Computed values

crystal; symmetry; functional; remark; intrinsic Seebeck coefficient at 300 K with DOS scattering [μV/K]; intrinsic Seebeck coefficient at 600 K with DOS scattering [μV/K]; intrinsic Seebeck coefficient at 900 K with DOS scattering [μV/K]
NbNi₂ScSn₂; R3m; r2SCAN with spin–orbit coupling; The undoped crystal's own electrons and holes change the coefficient by 10 μV/K or more up to 10¹⁹ per cm³ at 600 K and up to 10²⁰ at 900 K, and the second set's often at heavier doping and lower temperature too. Those values, of which some even have their sign reversed, hang on the gap, and on giving electrons and holes the same relaxation time. HSE06 gives these bands a gap of 0.60 eV; -31; -166; -146
InBi; P4/nmm; HSE06 with spin–orbit coupling; -; 13; 13; 17